Calculated properties

| Compound | Symmetry | System | Functional | Remark | Result |
|---|---|---|---|---|---|
| tetragonal Ga₂Se₄Te | I4/m, no. 87 | vacancy on the gallium sublattice (V_Ga) | r²SCAN+rVV10 with HSE06 band edges | further charges may be stable | unpaired electrons (charge +1) 0.00; unpaired electrons (charge 0) 1; unpaired electrons (charge -1) 2; unpaired electrons (charge -2) 1; unpaired electrons (charge -3) 0.00 |
| alpha-spodumene (AlLiO₆Si₂) | - | substitutional magnesium impurity at the lithium site (Mg_Li) | r²SCAN with HSE06 band edges | - | unpaired electrons (charge +1) 0.00; unpaired electrons (charge 0) 1; unpaired electrons (charge -1) 0.00 |
| MoO3 | Pna21 | interstitial Cu | r²SCAN with HSE06 band edges | further charges may be stable | unpaired electrons (charge +3) 0.00; unpaired electrons (charge +2) 1; unpaired electrons (charge +1) 0.00 |
| tetragonal AgBaFS | P4/nmm, no. 129 | substitutional nitrogen impurity at the sulfur site (N_S) | r²SCAN with HSE06 band edges | - | unpaired electrons (charge +1) 2; unpaired electrons (charge 0) 1; unpaired electrons (charge -1) 0.00 |